First-principles data

crystal; symmetry; theory; result
C16H14F2N2O2; P-1, no. 2; r2SCAN+rVV10; "C 2p electron count per atom (filled states) 2.7; DOS-weighted average of E − E_VBM over occupied C 2p states -4.85 eV; H 1s electron count per atom (filled states) 0.7; DOS-weighted average of E − E_VBM over occupied H 1s states -5.75 eV; O 2p electron count per atom (filled states) 4.7; DOS-weighted average of E − E_VBM over occupied O 2p states -3.25 eV"
CaBiGaB2O7; Cmm2, no. 35; DFT-r2SCAN; "Ga 4p electron count per atom (filled states) 0.8; DOS-weighted average of E − E_VBM over occupied Ga 4p states -4.35 eV; B 2p electron count per atom (filled states) 1.0; DOS-weighted average of E − E_VBM over occupied B 2p states -5.27 eV; O 2p electron count per atom (filled states) 5.0; DOS-weighted average of E − E_VBM over occupied O 2p states -3.04 eV"
In5Pb3; P4/mmm, no. 123; DFT-r2SCAN; "Pb 6p electron count per atom (filled states) 2.1; occupied Pb 6p band center relative to the Fermi level -2.78 eV"
NbSeS; P-3m1, no. 164; r2SCAN+rVV10; "Nb 4d electron count per atom (filled states) 4.0; Se 4p electron count per atom (filled states) 4.3; occupied Se 4p band center relative to the Fermi level -2.92 eV; S 3p electron count per atom (filled states) 4.4; occupied S 3p band center relative to the Fermi level -3.41 eV"
Y3Co3In; Cmcm, no. 63; DFT-r2SCAN; "Y 4d electron count per atom (filled states) 2.1; occupied Y 4d band center relative to the Fermi level -1.85 eV; Co 3d electron count per atom (filled states) 7.9; occupied Co 3d band center relative to the Fermi level -1.90 eV; In 5s electron count per atom (filled states) 1.2; occupied In 5s band center relative to the Fermi level -6.17 eV"
LaCuAs2; I4/mmm, no. 139; DFT-r2SCAN; "La 5d electron count per atom (filled states) 2.1; La 4f electron count per atom (filled states) 0.2; occupied La 4f band center relative to the Fermi level -1.62 eV; Cu 3d electron count per atom (filled states) 9.7; occupied Cu 3d band center relative to the Fermi level -2.84 eV; As 4s electron count per atom (filled states) 1.6"
MnTaTe2; Cmce, no. 64; r2SCAN+rVV10; "Te 5p electron count per atom (filled states) 4.3; occupied Te 5p band center relative to the Fermi level -3.73 eV"
Ni2InAl; P4/mmm; DFT-r2SCAN; "Ni 3d electron count per atom (filled states) 9.0; occupied Ni 3d band center relative to the Fermi level -2.00 eV; In 5s electron count per atom (filled states) 1.0; occupied In 5s band center relative to the Fermi level -6.92 eV; In 5p electron count per atom (filled states) 2.4; occupied In 5p band center relative to the Fermi level -4.30 eV"
TlCd2NpO6; R3; DFT-r2SCAN; "Tl 6s electron count per atom (filled states) 1.8; DOS-weighted average of E − E_VBM over occupied Tl 6s states -2.87 eV; Tl 6p electron count per atom (filled states) 0.6; DOS-weighted average of E − E_VBM over occupied Tl 6p states -3.27 eV; Cd 4d electron count per atom (filled states) 9.9; DOS-weighted average of E − E_VBM over occupied Cd 4d states -7.18 eV"
Au4In3Sn3; Cm, no. 8; DFT-r2SCAN; "Au 5d electron count per atom (filled states) 9.6; occupied Au 5d band center relative to the Fermi level -5.26 eV; In 5s electron count per atom (filled states) 1.3; occupied In 5s band center relative to the Fermi level -5.54 eV; In 5p electron count per atom (filled states) 2.0; occupied In 5p band center relative to the Fermi level -3.87 eV"
Mg8IrGa2; C2/m, no. 12; DFT-r2SCAN; "Ir 5d electron count per atom (filled states) 8.8; occupied Ir 5d band center relative to the Fermi level -2.27 eV; Ga 4s electron count per atom (filled states) 1.7; occupied Ga 4s band center relative to the Fermi level -6.31 eV; Ga 4p electron count per atom (filled states) 3.8; occupied Ga 4p band center relative to the Fermi level -2.33 eV"
Sr6PbO8; Fm-3m, no. 225; DFT-r2SCAN; "Pb 6s electron count per atom (filled states) 1.0; DOS-weighted average of E − E_VBM over occupied Pb 6s states -6.08 eV; Pb 6p electron count per atom (filled states) 1.0; DOS-weighted average of E − E_VBM over occupied Pb 6p states -2.36 eV; O 2p electron count per atom (filled states) 5.3; DOS-weighted average of E − E_VBM over occupied O 2p states -0.85 eV"
ScGeF7; P21/m; DFT-r2SCAN; "F 2p electron count per atom (filled states) 5.6; DOS-weighted average of E − E_VBM over occupied F 2p states -2.00 eV"
Cs6Au4H; P4/mnc, no. 128; DFT-r2SCAN; "Cs 5p electron count per atom (filled states) 6.0; occupied Cs 5p band center relative to the Fermi level -10.71 eV; Au 5d electron count per atom (filled states) 9.9; occupied Au 5d band center relative to the Fermi level -4.13 eV; H 1s electron count per atom (filled states) 1.6; occupied H 1s band center relative to the Fermi level -2.93 eV"
V3Ni4Ga2; P-3m1, no. 164; DFT-r2SCAN; "V 3d electron count per atom (filled states) 3.9; occupied V 3d band center relative to the Fermi level -2.30 eV; Ni 3d electron count per atom (filled states) 8.8; occupied Ni 3d band center relative to the Fermi level -2.49 eV; Ga 4s electron count per atom (filled states) 1.2; occupied Ga 4s band center relative to the Fermi level -7.97 eV"
Ba2Pt7O18; P-1, no. 2; DFT-r2SCAN; "Ba 5p electron count per atom (filled states) 5.9; DOS-weighted average of E − E_VBM over occupied Ba 5p states -10.80 eV; Pt 5d electron count per atom (filled states) 7.5; DOS-weighted average of E − E_VBM over occupied Pt 5d states -4.41 eV; O 2p electron count per atom (filled states) 4.9; DOS-weighted average of E − E_VBM over occupied O 2p states -3.85 eV"